First-principles data

RPBE on r2SCAN geometries gives silver diffusion by exchange with a vacancy in N1 Ti1 in Fm$\bar{3}$m (occupying the Ti lattice site, associated with a missing Ti atom) (remark: the same calculation in r2SCAN missed its lab check) an activation energy of diffusion at a fixed vacancy concentration of 3.02 eV.
r2SCAN ΔSCF on r2SCAN+rVV10 geometries gives a surface Ru atom (bonded to 6 Al and 4 Ru, and to O of the adsorbate; level with the adsorbate-free surface's top heavy atom; one of 2 alike) beside adsorbed atomic O on bare RuAl(110) (coverage 1.00 per nm²) (remark: its lab check passed, but had no case like this; its calibration, in a metal, may not carry over) a Ru 3d5/2 binding energy (referenced to the Fermi level, calibrated to one measured line) of 279.05 eV.